r2SCAN meta-GGA gives PdSc2NpO8 (Cmmm) a computed Eg (direct) of 1.13 eV and a computed Eg^SOC of 1.02 eV. HSE06 hybrid DFT gives BaW2O6 (C2/m) a computed Eg (direct) of 1.92 eV.